Computed values

At the HSE06-D3(BJ)//r2SCAN+rVV10 level, the reaction Hhfac → hfac* + H* (by O-H scission, opening one of the surface's Si-O bonds; Hhfac = hexafluoroacetylacetone (enol)) on amorphous SiO2 with 4.1×10¹⁴ OH/cm² (1.45 nm² supercell) (remark: r2SCAN+rVV10 missed its lab check on barriers; one patch of a glass that a learned potential made; the slab has a lower form) shows an Ea from the adsorbed state of 1.17 eV and a ΔE‡ relative to the separated reactants of 0.33 eV.
According to HSE06-D3(BJ)//r2SCAN+rVV10, the reaction Si4H10(g) → Si2H5* + Si2H5* (dissociative adsorption) at two bonded surface atoms (bare Si and bare Si) on hydrogen-passivated silicon (110) surface outside the reaction site (1.25 nm² surface cell) (remark: r2SCAN+rVV10 missed its lab check on barriers; a lower path may exist; crowded by its periodic images) has an activation barrier from the adsorbed state of 0.58 eV, a ΔETS with reactants at infinite separation as reference of -0.43 eV, an activation energy for the back reaction of 2.48 eV and a max(Ej − Ei) over all states i and later states j of the reaction path of 0.58 eV.